tetragonal ordered Hf0.25Zr0.75N (P4/mmm, #123); PET-OMAD-S (machine-learned potential); atomic volume: 12 Å3/atom
orthorhombic ordered Al0.75In0.25O (Amm2, #38); HSE06 hybrid DFT; atomic volume: 14 Å3/atom
monoclinic ordered Hf0.5Ti0.5S2 (C2/m, #12); r2SCAN+rVV10; atomic volume: 21 Å3/atom
cubic Zn3SnS4 (P-43m, #215); PET-OMat-S (machine-learned potential); atomic volume: 23 Å3/atom